Simulation summary

With LAK on r2SCAN geometries, we obtain for V-doped SnO2 (P42/mnm, 4.17% of Sn sites substituted, 1.1×10²¹ cm⁻³) (periodic neutral impurities, r2SCAN lattice of the undoped host, spin-orbit coupling neglected) (remark: not checked against measurements) a theoretical ε̄_d(maj) − EV of the in-gap V d level, majority spin of 0.78 eV, a theoretical bottom of the V d level in the majority-spin channel within the bandgap, relative to the valence band maximum of 0.78 eV, a theoretical highest energy of the majority-spin V d-like gap state above the top of the valence band of 0.79 eV, an electron filling of the spin-majority V d-derived gap level of 100 % and a share on V of the majority-spin V d level in the gap of 82 %.